Calculated properties

When the initial uptake of tricarbonyl(trimethylenemethane)ruthenium with no inhibitor on clean NiAl(110) vs. a-SiO2 with 4.1 OH/nm² (precursor at 10 Pa) is calculated with transition-state theory on optB88-vdW//r2SCAN+rVV10 (no better than guessing on published processes) (remark: r2SCAN+rVV10 missed its lab check on sticking probabilities; first steps on ideal surfaces, not a film's selectivity; one patch of a glass that a learned potential made; the limits are for a further step that takes 1 s or no time; the reference surface relaxed to a lower form; the slab has a lower form; this approach missed its lab check on selectivity; uptake on NiAl(110) may be too high), the lower bound on log10 of the NiAl(110):SiO2 uptake-rate ratio at 250 °C is 3.9, the lower bound on log10 of the NiAl(110):SiO2 uptake-rate ratio at 350 °C is 1.5, the upper limit of log10 of the uptake rate on NiAl(110) over that on SiO2 at 250 °C is 6.1 and the upper limit of log10 of the uptake rate on NiAl(110) over that on SiO2 at 350 °C is 8.7.